Computed values

Crystal  System  Functional  Remark  Shortest distance from the molecule's O to the surface's Ru [Å]  Shortest distance from the molecule's H to the surface's S [Å]  Net Bader charge of the adsorbed molecule [e]
bare Ru(0001)  H2O adsorbed on a full inhibitor layer of diethyl sulfide (bound by Et2S → C2H5S* + C2H5*; 2.5 per nm²), 1.57 nm² cell  r2SCAN+rVV10  the reference surface relaxed to a lower form  2.30  2.44  -0.01